Calculated properties

## bare Ru(0001), Mo atom (in ClMoO; bonded to O and Cl, and to 2 Ru of the surface) of reacted MoOCl4 (split into ClMoO (on Ru) and 3 × Cl (on Ru)), coverage 0.99 per nm²
r2SCAN ΔSCF on r2SCAN+rVV10 geometries results
remark: its lab check passed, but had no case like this; its calibration, in a metal, may not carry over; other products may be lower; less sure for a transition metal in a compound
Mo 3d5/2 BE (vs. EF, one-point calibration to experiment): 228.63 eV

## alpha-alumina (R-3c), Cuᵢ center
HSE06 hybrid DFT results
remark: a lower state may be missing; the carriers may be the host's own; this method missed its lab check on levels
emission bandwidth at 300 K for electron capture by a center of charge +2: 0.88 eV

## hydrogen-occupied oxygen vacancy (one H) in a-In-Ga-Zn-O, metal atomic ratio In:Ga:Zn = 3:2:1, charge -1, with H bonded to Ga at 1.63 Å, Zn at 2.25 Å, In at 2.42 Å, and 2.46 Å from the nearest O
r2SCAN meta-GGA results
remark: a learned potential made the glass; this method's wavenumbers just missed their lab check
wavenumber of the stiffest harmonic H mode: 1585 cm⁻¹
H Bader charge: -0.46 e

## gaseous CrOBr2, name: dibromooxochromium
ωB97M-V//ωB97X-D3(BJ) results
Cr(3d) character of the attached electron's orbital at the anion's equilibrium geometry: 48 %
O(2p) character of the attached electron's orbital at the anion's equilibrium geometry: 41 %
Br(4p) character of the attached electron's orbital at the anion's equilibrium geometry: 5 %
share of the attached electron's orbital in the relaxed anion not accounted for by the isolated atoms' occupied shells: 6 %
rms radius of the anion orbital holding the extra electron after geometry relaxation: 1.4 Å

## atomic F adsorbed on α-cristobalite SiO2(101) with 4.9 Si-H per nm², coverage 0.61 per nm²
r2SCAN+rVV10 results
remark: at best metastable, as a reacted form is lower in r2SCAN+rVV10; a bond of the surface opens
net charge of the adsorbed species by Bader partitioning: -0.87 e
E_vac(after adsorption) − E_vac(before adsorption): 0.20 eV
size of the Hirshfeld-partitioned spin moment on the adsorbed species: 0.00 Bohr magnetons

## the reaction MoCp2Cl2* + H* → MoCp2Cl* + HCl* on Mo(110)
harmonic transition-state theory on optB88-vdW//rev-vdW-DF2 results
remark: the same calculation in rev-vdW-DF2 missed its lab check on barriers; the barrier may be far too high, as the path may not begin at the reactant's lowest pose; probably too high; only an estimate, as no saddle converged
log10 of the forward rate coefficient in s⁻¹ per surface site at 200 °C, for unit coverages of the reactants: -19.4
log10 of the forward rate coefficient in s⁻¹ per surface site at 300 °C, for unit coverages of the reactants: -13.3
log10 of the forward rate coefficient in s⁻¹ per surface site at 400 °C, for unit coverages of the reactants: -9.1
log₁₀(k_−1/s⁻¹), reverse step, per site with θ = 1 for each reacting adsorbate, T = 300 °C: -20.2

## polar Pca2₁ ZrO₂ containing Sm on 12.5% of cation sites together with compensating O-site vacancies on 3.12% of O sites, stress-free, one quasi-random Zr28Sm4O62 cell
DFT (PBEsol) results
remark: not checked against measurements; a more distorted form of the stress-free polar phase is lower
isotropic aggregate bulk modulus, (KV + KR)/2: 199 GPa
VRH shear modulus: 83 GPa

## O-vacancy defect in a-In-Ga-Zn-O of metal composition In:Ga:Zn = 1:2:1 (atomic), 171-atom sample no. 4
HSE06 + transition-state theory with r2SCAN prefactors results
remark: a learned potential made the glass; not checked against measurements; corrected for the glass's own relaxation
Arrhenius activation energy of the defect diffusivity (q = +2, 100–400 °C): 1.90 eV
log10 of the frequency factor D0 for diffusion in cm²/s, charge +2, 100–400 °C: -1.5

## a-InGaZnO₄ at a low density of 5.53 g/cm³, Ga atom (bonded to 4 O at 1.79 to 1.93 Å), defect-free, quenched sample 5
HSE06 on r2SCAN geometries results
remark: such values missed their lab check; a learned potential made the glass
⁷¹Ga C_Q: 26.6 MHz

## gaseous BClF2
ωB97X-D3(BJ) results
electric dipole moment: 0.26 D

## a free-standing (110) film of 8 cation layers cut from monoclinic (P21/c) HfO2, with 1 × (O replaced by NH) on each face per 38 Å² cell
one-shot HSE06 on r2SCAN+rVV10 orbitals and geometries results
remark: not checked against measurements; sensitive to the arrangement of H
IP − IP_bare (each from the bulk valence band edge and averaged over both faces): -0.29 eV

## single Bi atom on freestanding 1T-ZrS₂ monolayer with two S vacancies at nearest sites on opposite faces
RPBE on r2SCAN+rVV10 geometries results
remark: the same calculation in r2SCAN+rVV10 missed its lab check; may not be converged; the empty opening is metastable
binding strength at the deepest site, measured from the isolated atom (positive if bound): 2.38 eV
ΔETS for atom permeation, referenced to the gas-phase atom: -0.59 eV
energy of the lowest-energy site referenced to the adatom on the pristine sheet: -2.08 eV
energy change from an adatom on the pristine sheet to the transition state for crossing the sheet: -0.30 eV

## free-standing (111) slab of monoclinic (P21/c) Hf₀.₅Zr₀.₅O₂ with 5 cation layers, Hf and Zr in alternate planes, with 2 × (O replaced by NH) on each face per 49 Å² cell
one-shot HSE06 on r2SCAN+rVV10 orbitals and geometries results
remark: not checked against measurements; sensitive to the arrangement of H; the k-mesh can miss a band edge
E_vac − E_VBM averaged over both surfaces: 6.72 eV
Eea averaged over the two sides: 1.49 eV
computed band-gap energy (counting any surface states): 5.24 eV

## a-In-Zn-O (cation ratio In:Zn = 1:5), O atom (bonded to 1 In and 3 Zn; 3.91 Å from the defect) at interstitial H (charge +1; as a hydroxyl; nearest metals Zn at 2.4 Å, Zn at 2.4 Å, Zn at 2.4 Å, Zn at 2.5 Å and Zn at 2.5 Å)
r2SCAN meta-GGA results
remark: such values missed their lab check; a learned potential made the glass
C_Q(¹⁷O): 2.35 MHz
quadrupolar asymmetry parameter ηQ: 0.10

## diamond cubic silicon (Fd-3m), V(Si)-Fᵢ pair, in its lowest form at each charge
HSE06 hybrid DFT results
remark: the spin is unsure; it may have changed its form; a charge isn't stable at this strain
E_f(ε) − E_f(0) for charge state q = -1 with EF at the VBM, biaxial strain ε = -2% in the (001) plane, most favorable orientation: -283 meV

## Mo₃Si (trimolybdenum silicide) (Pm-3n), Cu(Mo) center
LAK + defect scattering theory results
remark: not checked against measurements
Δρ0/c in the dilute limit: 24.1 μΩ cm per at.%

## MnP-type NiSi(010) / F (12.3 atoms/nm²) / MnP-type NiSi(010) stack, listed from the bottom up, close-packed rows parallel
LAK + Landauer transport results
remark: the same calculation in r2SCAN missed its lab check on sharp joins of pure metals; an idealized interface
area-normalized resistance: 15.6 fΩ m²
mean reflection coefficient for electrons: 89.6 %
conductance per area from the Landauer formula: 0.05737 ×10¹⁵ S/m²

## RhAl (Pm-3m), free-standing 2.32 nm thick (110) film, 11 atomic layers, 300 K, current along [001]
r2SCAN meta-GGA results
remark: not checked against measurements
width-normalized ballistic conductance at ΔEF = -0.2 eV: 14.0 G₀/nm
width-normalized ballistic conductance at ΔEF = -0.1 eV: 14.9 G₀/nm
width-normalized ballistic conductance at ΔEF = +0.1 eV: 15.7 G₀/nm
width-normalized ballistic conductance at ΔEF = +0.2 eV: 16.2 G₀/nm

## aqueous cleavage of the Si-O bond of SiH(OSiH3)2-OSiH3 (a cluster model of hydrogen silsesquioxane) by water (helped by H3PO4), 3 further explicit waters, etchant at 1 mol/L, associative path
ωB97M-V/SMD//B3LYP-D4 results
remark: this method missed its lab check
contribution of the gas-phase electronic energy to Δ‡G at T = 25 °C: -14.6 kJ/mol
ΔΔG‡_solv (continuum model, 25 °C): 38.0 kJ/mol
zero-point vibrational energy (ZPVE) contribution to the Gibbs energy of activation at 25 °C: -5.6 kJ/mol
thermal enthalpy term in the activation free energy at 25 °C: -3.1 kJ/mol
entropic contribution (−TΔS‡) to the Gibbs free energy of activation at 25 °C: 66.3 kJ/mol

## aqueous-phase [WO₂F₂(H₂O)₂], distorted octahedral, singlet
B3LYP-D4/C-PCM with no outer waters results
bond distance between W and F: 1.913 Å
W–O bond length for the oxo ligand: 1.725 Å
d_min(W–OH2): 2.291 Å
largest W–Ow bond distance: 2.327 Å

## wurtzite gallium nitride (P6₃mc), V(Ga)-Hᵢ pair, in its lowest form at each charge
r2SCAN meta-GGA results
remark: not checked against measurements
relaxation volume at charge -1, Fermi level at the top of the valence band: 1.5 Å³
relaxation volume for q = -1, EF at the CBM: -4.2 Å³
biaxial strain coefficient of the formation energy ((001) plane, tensile strain positive) in charge state -1, Fermi energy at the valence-band maximum: 16 meV/%
lowest slope of formation energy vs. tensile strain among defect orientations, uniaxial stress along [100], charge -1, Fermi level at the valence band maximum: 0 meV/%
maximum strain derivative of the defect formation energy over orientations, uniaxial tension along [100], charge state -1, Fermi level at the VBM: 16 meV/%

## α-SnO (P4/nmm), N on O's site
DD-RSH-CAM results
remark: this method missed its lab check
most positive stable charge state: 0.00 e
lowest stable net charge: -1 e

## bare TiN film surface, (100) orientation, reaction SiMe2(NMe2)2 → SiMe2(NMe2)* + NMe2* (dissociative adsorption), 1.16 nm² cell
r2SCAN+rVV10 results
ZPE contribution to the overall reaction energy, from the separated reactants to the product: -0.03 eV

## interstitial hydrogen near the 4H-SiC(0001)/Al₂O₃ interface, 2.5 Å into the 4H-SiC from interface 1, the Si face, (0001), of 4H-SiC against Al2O3, bonded to 1 C + 1 Si at charge +1, bonded to 3 Si at charge -1
TASK results
remark: one site in one model; a metastable level in HSE06; its depth differs with its charge; the same calculation in HSE06 missed its lab check
position of the +1/0 charge transition level relative to the valence-band maximum of 4H-SiC: 2.61 eV